Simulation summary

[LDA on rescaled PBEsol geometries] Ni (space group Fm-3m), A step (close-packed, with a square microfacet) on the (111) surface, unreconstructed, one layer high, from the vicinal (335) surface with terraces 7.8 Å wide (remark: the same calculation in r2SCAN+rVV10 missed its lab check): step formation energy per period = 468 meV, step formation energy per length = 193.4 meV/Å